DFT results

formula & case & theory & remark & Ru 3d5/2 CLS relative to the substrate component [eV] & initial-state term of ΔE$_{B}$(Ru 3d5/2) relative to the substrate line [eV] & screening component of the substrate-referenced ruthenium 3d5/2 binding-energy shift [eV] \\
\hline
pristine RuAl(110) & surface Ru atom (bonded to H, 6 Al and 4 Ru; level with the adsorbate-free surface's top heavy atom; one of 2 alike) beside reacted H2S (split into S (on Al and Ru) and 2 × H (on Ru)), at a coverage of 1.00/nm² & r2SCAN ΔSCF on r2SCAN+rVV10 geometries & its lab check passed, but had no case like this; other products may be lower & -0.02 & 0.09 & -0.11 \\